Calculated properties

## NbZn<sub>2</sub>Al (space group P3m1, no. 156)
DFT (r2SCAN) results
volume per atom: 15.2 A^3/atom

## Fe4Ni5 (space group C2/m), (001) surface, slab: large
DFT (r2SCAN) results
O adsorption energy (r2SCAN): -0.31 eV